Calculations on a free-standing (110) slab of tetragonal (P42/nmc) HfO2 with 6 cation layers (Miller indices referred to a 3.6 × 3.6 × 5.2 Å cell, 1 H2O adsorbed per 26 Å² surface cell on each side) with HSE06 on r²SCAN+rVV10 geometries (remark: not checked against measurements; it may have no barrier to the lower form; sensitive to the arrangement of H; only metastable; the k-mesh can miss a band edge) yield an ionization energy (IE) on the side with the higher vacuum energy of 7.61 eV, an E_vac − E_VBM at the surface with the lower E_vac of 7.57 eV, an electron affinity (E_vac − EC), higher-E_vac face of 1.90 eV, a lower-vacuum-level-side electron affinity of 1.86 eV and a calculated energy gap (counting any surface states) of 5.71 eV.